Computed values

- Bi2Te3, sheet: revPBE+D3(BJ) in-plane ⟨Y$_{2D}$⟩ 56.36 N/m
- Al$_{2}$SSe, 2D sheet: WC in-plane ⟨Y$_{2D}$⟩ 76.11 N/m
- Sb2Te3, sheet: PET-OMat-S (machine-learned potential) in-plane ⟨Y$_{2D}$⟩ 43.00 N/m
- In$_{2}$SSe, 2D sheet: PBE+D4 in-plane ⟨Y$_{2D}$⟩ 52.31 N/m